DFT results

TaS2, selenium-on-sulfur substitution (Se_S) in a sheet, on 1 of 24 sublattice sites
functional: DFT-PBEsol
D(E) averaged from about 0.4 eV below to about 0.4 eV above EF: 0.441 states/eV per atom

CoPdGeSi in P4mm, (110)-oriented surface, t_film = 7.0 Å
functional: MACE-MPA-0 (machine-learned potential)
surface formation energy: 0.73 J/m2

Pb2TiSnO6 in I4mm
functional: DFT-PBE
remark: doubtful
Voigt–Reuss–Hill shear modulus: 19.26 GPa
Young's modulus (Voigt–Reuss–Hill average): 52.68 GPa
ν (Hill average): 0.368

TaSi2 in I4/mmm, (001)-oriented surface, t_film = 8.2 Å
functional: DFT-r2SCAN
WF: 4.17 eV
measured: TaSi2 (P6222): work function = 4.71 eV (298 K)

MgCd4Se5 in R3m, (11-20) surface, 8.7 Å film
functional: PBEsol+D3
remark: doubtful: it includes the strain energy of another functional's geometry
surface formation energy: 0.55 J/m2

ZrN in P63/mmc, phosphorus-on-nitrogen substitution (P_N), x_P = 12.5%
functional: DFT (LDA)
D(E) averaged from about 0.4 eV below to about 0.4 eV above EF: 0.287 states/eV per atom

HfSSe in P21/m, two-dimensional crystal, 2-layer slab
functional: rev-vdW-DF2
remark: doubtful
conduction-band effective mass: 0.41 mₑ

Pb3S2Se in C2/m, (100)-oriented surface, t_film = 12.9 Å
functional: DFT-PBE
valence band maximum below the vacuum level: 4.60 eV

LuAuGe in P63mc, (11-20) surface, 4.3 Å film
functional: DFT-r2SCAN
D(E) averaged from about 0.2 eV below to about 0.2 eV above EF: 0.354 states/eV per atom

GeHf5N8 in Pm
functional: DFT-PBE
remark: doubtful: it includes the strain energy of another functional's geometry
heat of formation: -1.24 eV atom⁻¹

Ba2CaWO6 in I4/m, neutral interstitial fluorine (F_i), periodic cell with 30 atoms
functional: DFT-PBE
total spin moment ms of the cell: 1 Bohr magnetons
maximum site-projected spin moment: 0.489 Bohr magnetons

orthorhombic GeSe, two-dimensional crystal, 5-layer slab
functional: rev-vdW-DF2
mean nearest-neighbour distance: 2.574 angstrom
vertical distance between the top and bottom atoms: 24.68 angstrom
average interlayer distance d: 5.515 angstrom

hexagonal ZnS, gold-on-zinc substitution (Au_Zn), x_Au = 5.56%
functional: revPBE
remark: doubtful: the moment doesn't fit the electron count, so bands are partly filled on this k-mesh
total spin moment ms of the cell: 0.832 Bohr magnetons
maximum site-projected spin moment: 0.217 Bohr magnetons

hcp Cd in P63/mmc
functional: DFT-PBEsol
ρ0λ along c: 10.82 10⁻¹⁶ Ω m²

InGaAlP3 in Imm2, (010)-oriented surface, t_film = 8.0 Å
functional: DFT-PBE
mean nearest-neighbour distance: 2.395 angstrom
geometric slab thickness excluding atomic radii: 6.548 angstrom
minimum distance between any two atoms: 2.341 angstrom

GeSb2S4 in R3m, neutral antimony-on-sulfur antisite (Sb_S) (site 1 of 4), periodic cell with 28 atoms
functional: rev-vdW-DF2
average displacement of first-nearest-neighbor atoms away from the defect site: 0.062 angstrom
max. displacement of host atoms: 0.106 angstrom

Sc3Al, (111) slab, film thickness ~10 Å
functional: DFT-PBE
WF: 3.80 eV

YNbO4 in P21, (100)-oriented surface, t_film = 5.1 Å
functional: DFT-PBEsol
valence band maximum below the vacuum level: 6.78 eV

AgIn in C2/m, (100)-oriented surface, t_film = 7.2 Å
functional: DFT-PBE
calculated band gap: 0.00 eV

SrIn2As2 in P63/mmc
functional: DFT-PBE
heat of formation: -0.62 eV atom⁻¹

AlHfN2F in P-6m2, (11-20) surface, 8.3 Å film
functional: DFT-PBE
surface formation energy: 1.15 J/m2

15R-SiC, germanium-on-carbon substitution (Ge_C) (site 1 of 5), on 1 of 20 sublattice sites
functional: DFT-PBEsol
unit-cell parameter a: 3.120 angstrom
c-axis lattice parameter: 38.32 angstrom
⟨dNN⟩ (dopant site, 4-fold coordination): 2.154 angstrom
volume change per atom: 4.054 %

Ga4AlSb5 in Imm2
functional: DFT-PBEsol
remark: without LO-TO splitting
highest optical phonon frequency at Γ: 315 cm⁻¹

TaWMoN3 in P3m1
functional: DFT-r2SCAN
D(E) averaged from about 0.4 eV below to about 0.4 eV above EF: 0.471 states/eV per atom